Calculated properties

## ZrO2(-111) (monoclinic, clean surface), surface Zr atom (bonded to 6 O and H; 0.9 Å below the adsorbate-free surface's top heavy atom) beside reacted B2H6 (rearranged), θ = 0.75 nm⁻²
r²SCAN ΔSCF on r²SCAN+rVV10 geometries results
remark: its lab check passed, but had no case like this; other products may be lower; less sure for a transition metal in a compound
Zr 3d5/2 relative binding energy (substrate line set to zero): 0.02 eV
Zr 3d5/2 CLS in the initial-state approximation, relative to the substrate peak: -0.02 eV
Zr 3d5/2 final-state shift vs. the substrate line: 0.04 eV